Calculated properties

low-density a-InGaZnO4 (ρ = 5.53 g/cm³), O atom (bonded to 1 In and 2 Zn; 3.08 Å from the defect) at an O vacancy holding one H (charge -1; as H on metal; the missing O was bonded to 1 In, 2 Ga and 1 Zn; nearest metals Ga at 1.8 Å, In at 2.5 Å, Ga at 2.5 Å, Zn at 2.7 Å and Zn at 2.9 Å) by r2SCAN meta-GGA (remark: not checked against measurements; a learned potential made the glass; it may ionize in a larger cell; metals trap two of the electrons, and in HSE06 such forms are almost never as stable as charge +1; includes a lasting rearrangement of the glass; without the cell's charged background, about 0.2 eV higher per unit of positive charge; with the core hole its sign may differ) → initial-state O 1s binding-energy shift (relative to its element's mean in the defect-free film) -0.28 eV, initial-state O 1s binding-energy shift (relative to the same atom without the defect) 0.11 eV